Calculated properties

Calculations on an In atom (bonded to 5 O; to 6 O without the defect; 2.47 Å from the defect) at interstitial H (charge -1; as a hydroxyl; nearest metals In at 2.4 Å, In at 2.5 Å, In at 2.6 Å, Zn at 2.6 Å and In at 2.9 Å) in a-InZnO (In:Zn = 2:1) with r2SCAN (remark: not checked against measurements; a learned potential made the glass; the structure isn't a minimum in HSE06; it may ionize in a larger cell; metals trap two of the electrons, and in HSE06 such forms are almost never as stable as charge +1; includes a lasting rearrangement of the glass; without the cell's charged background, about 0.2 eV higher per unit of positive charge; with the core hole its sign may differ) yield an initial-state In 1s binding-energy shift (relative to its element's mean in the defect-free film) of -0.05 eV and an initial-state In 1s binding-energy shift (relative to the same atom without the defect) of 0.16 eV.
With r2SCAN, we obtain for an In atom (bonded to 6 O; 2.94 Å from the defect) at interstitial H (charge -1; as H on metal; nearest metals In at 1.7 Å, In at 2.2 Å, In at 2.6 Å, In at 2.8 Å and In at 2.9 Å) in non-crystalline In2O3 (remark: not checked against measurements; a learned potential made the glass; usually not the lowest form at this charge; without the cell's charged background, about 0.2 eV higher per unit of positive charge; with the core hole its sign may differ) an initial-state In 1s binding-energy shift (relative to its element's mean in the defect-free film) of -0.12 eV and an initial-state In 1s binding-energy shift (relative to the same atom without the defect) of 0.09 eV.
Calculations on an In atom (bonded to 5 O; to 6 O without the defect; 2.40 Å from the defect) at an O vacancy holding one H (charge +1; as H on metal; the missing O was bonded to 2 In and 1 Ga; nearest metals Ga at 1.9 Å, In at 2.1 Å, In at 2.4 Å, Ga at 3.0 Å and In at 3.1 Å) in a-InGaO (In:Ga = 2:1) with r2SCAN (remark: not checked against measurements; a learned potential made the glass; without the cell's charged background, about 0.2 eV higher per unit of positive charge; with the core hole its sign may differ) yield an initial-state In 1s binding-energy shift (relative to its element's mean in the defect-free film) of 0.23 eV and an initial-state In 1s binding-energy shift (relative to the same atom without the defect) of 0.31 eV.
With r2SCAN, we obtain for an In atom (bonded to 4 O; to 5 O without the defect; 2.47 Å from the defect) at an O vacancy (charge +2; the missing O was bonded to 1 In and 2 Ga; nearest metals Ga at 2.2 Å, Ga at 2.3 Å, In at 2.5 Å, Ga at 2.8 Å and Ga at 3.6 Å) in amorphous In-Ga oxide (In:Ga = 1:1) (remark: not checked against measurements; a learned potential made the glass; without the cell's charged background, about 0.2 eV higher per unit of positive charge; with the core hole its sign may differ) an initial-state In 1s binding-energy shift (relative to its element's mean in the defect-free film) of 0.79 eV and an initial-state In 1s binding-energy shift (relative to the same atom without the defect) of 0.56 eV.
Calculations on an In atom (bonded to 5 O; to 4 O without the defect; 2.94 Å from the defect) at interstitial H (charge -1; as a hydroxyl; nearest metals In at 2.7 Å, In at 2.7 Å, In at 2.9 Å, In at 3.3 Å and In at 3.3 Å) in a-InZnO (In:Zn = 5:1) with r2SCAN (remark: not checked against measurements; a learned potential made the glass; metals trap two of the electrons, and in HSE06 such forms are almost never as stable as charge +1; includes a lasting rearrangement of the glass; without the cell's charged background, about 0.2 eV higher per unit of positive charge; with the core hole its sign may differ) yield an initial-state In 1s binding-energy shift (relative to its element's mean in the defect-free film) of -0.26 eV and an initial-state In 1s binding-energy shift (relative to the same atom without the defect) of -0.59 eV.
Calculations on an In atom (bonded to 5 O; 3.90 Å from the defect) at an O vacancy holding one H (charge -1; as H on metal; the missing O was bonded to 2 In and 1 Ga; nearest metals Ga at 1.9 Å, In at 2.3 Å, In at 2.3 Å, In at 3.3 Å and In at 3.5 Å) in a-In–Ga–Zn–O with cation ratio In:Ga:Zn = 3:2:1 with r2SCAN (remark: not checked against measurements; a learned potential made the glass; it may ionize in a larger cell; metals trap two of the electrons, and in HSE06 such forms are almost never as stable as charge +1; without the cell's charged background, about 0.2 eV higher per unit of positive charge; with the core hole its sign may differ) yield an initial-state In 1s binding-energy shift (relative to its element's mean in the defect-free film) of 0.00 eV and an initial-state In 1s binding-energy shift (relative to the same atom without the defect) of 0.03 eV.
Calculations on an In atom (with a share of the trapped electrons; neighbours O at 2.09, 2.38, 2.38, 2.39 and 2.48 Å; nearest metal Zn at 2.75 Å; 2.98 Å from the defect) at interstitial H (charge -1; as a hydroxyl; nearest metals Zn at 2.4 Å, Zn at 2.5 Å, Zn at 2.8 Å, Zn at 2.8 Å and Zn at 2.8 Å) in a-InZnO (In:Zn = 1:1) with r2SCAN (remark: not checked against measurements; a learned potential made the glass; it may ionize in a larger cell; metals trap two of the electrons, and in HSE06 such forms are almost never as stable as charge +1; without the cell's charged background, about 0.2 eV higher per unit of positive charge; with the core hole its sign may differ) yield an initial-state In 1s binding-energy shift (relative to its element's mean in the defect-free film) of 0.28 eV and an initial-state In 1s binding-energy shift (relative to the same atom without the defect) of -0.01 eV.
Calculations on an In atom (bonded to 5 O; 3.10 Å from the defect) at interstitial H (charge -1; as a hydroxyl; nearest metals Zn at 2.4 Å, In at 2.7 Å, In at 3.1 Å, Ga at 3.1 Å and Ga at 3.2 Å) in amorphous In-Ga-Zn oxide (In:Ga:Zn = 4:1:1) with r2SCAN (remark: not checked against measurements; a learned potential made the glass; it may ionize in a larger cell; metals trap two of the electrons, and in HSE06 such forms are almost never as stable as charge +1; includes a lasting rearrangement of the glass; without the cell's charged background, about 0.2 eV higher per unit of positive charge; with the core hole its sign may differ) yield an initial-state In 1s binding-energy shift (relative to its element's mean in the defect-free film) of 0.30 eV and an initial-state In 1s binding-energy shift (relative to the same atom without the defect) of 0.07 eV.
Calculations on an In atom (bonded to 6 O; 3.90 Å from the defect) at an O vacancy (charge +2; the missing O was bonded to 1 In and 2 Zn; nearest metals In at 2.2 Å, Zn at 2.7 Å, Zn at 2.8 Å, Zn at 2.8 Å and Zn at 3.0 Å) in a-In–Ga–Zn–O with cation ratio In:Ga:Zn = 5:1:6 with r2SCAN (remark: not checked against measurements; a learned potential made the glass; includes a lasting rearrangement of the glass; without the cell's charged background, about 0.2 eV higher per unit of positive charge; with the core hole its sign may differ) yield an initial-state In 1s binding-energy shift (relative to its element's mean in the defect-free film) of -0.69 eV and an initial-state In 1s binding-energy shift (relative to the same atom without the defect) of -0.30 eV.
Calculations on an In atom (bonded to 6 O; 3.72 Å from the defect) at an O vacancy holding one H (charge +1; as H on metal; the missing O was bonded to 2 In, 1 Ga and 1 Zn; nearest metals Ga at 1.7 Å, In at 2.2 Å, In at 2.3 Å, Zn at 2.7 Å and Ga at 3.2 Å) in a-In–Ga–Zn–O with cation ratio In:Ga:Zn = 3:1:1 with r2SCAN (remark: not checked against measurements; a learned potential made the glass; includes a lasting rearrangement of the glass; without the cell's charged background, about 0.2 eV higher per unit of positive charge; with the core hole its sign may differ) yield an initial-state In 1s binding-energy shift (relative to its element's mean in the defect-free film) of -0.33 eV and an initial-state In 1s binding-energy shift (relative to the same atom without the defect) of -0.06 eV.